Computed values

formula  symmetry  method  shear elastic modulus [GPa]  E-modulus [GPa]  experimental value
monoclinic RhB26N27  Cm, #8  r²SCAN+rVV10  95  232  -
tetragonal CsKS  P4/nmm, #129  r²SCAN+rVV10  8  21  -
GdRh3B  Pm-3m  DFT-r2SCAN  89  231  -
cubic KSrBiHfO6  F-43m, #216  DFT-r2SCAN  96  238  -
WNi  P21/m  DFT-r2SCAN  85  232  -
monoclinic Ca3AuSn3  C2/m, #12  DFT-r2SCAN  30  76  -
trigonal SnRe2O8  P-3m1, #164  DFT-r2SCAN  9  24  -
PtGe2  Pnnm  DFT-PBEsol  58  151  -
CoSi31B16P16  C2  DFT-r2SCAN  97  231  -
beta-CsBiS2  -  r²SCAN+rVV10  10  27  -
A15 W  -  DFT-PBEsol  143  374  W (bcc, Im-3m): shear modulus 153 GPa, Young's modulus 410 GPa (293 K)
cubic Li15Ge4  I-43d, #220  DFT-r2SCAN  20  50  -
monoclinic Cu8Hg3WSi4Te8Se8  C2, #5  r²SCAN+rVV10  22  58  -
Hf4C3  C2/c  DFT-r2SCAN  145  348  -
tetragonal Sc2PdIn  P4/mmm, #123  DFT-r2SCAN  35  92  -
triclinic CoTi7(CO3)16  P-1, #2  DFT-r2SCAN  27  64  -